Simulation summary

r²SCAN+rVV10 gives the band of the O-H stretch of weakly hydrogen-bonded OH bonded to Si (the lower in wavenumber of 2 such; 3 modes per cell) at the reacting site before the step O-SiMe3* + AlCl3 → O-AlCl2* + SiMe3Cl (earlier: SiMe3(NMe2) binds at O-H and loses NMe2 as HNMe2) on (101) surface of α-cristobalite SiO₂ with 4.9 Q³ silanols/nm² (1.6 nm² supercell) (remark: such values missed their lab check in r2SCAN+rVV10; rough for a hydrogen-bonded group) a fundamental frequency in the Morse oscillator model of 3494 1/cm.
r²SCAN+rVV10 predicts that the band of the O-H stretch of hydrogen-bonded OH bonded to Si (one mode per cell) at the reacting site after the step O-H* + HfCl4 → O-HfCl3* + HCl on (0001) surface of β-Si₃N₄ bearing 6.0 OH and 6.0 NH per square nanometer (1.5 nm² supercell) (remark: such values missed their lab check in r2SCAN+rVV10; the product may have lower forms; rough for a hydrogen-bonded group) has a fundamental frequency in the Morse oscillator model of 3483 1/cm.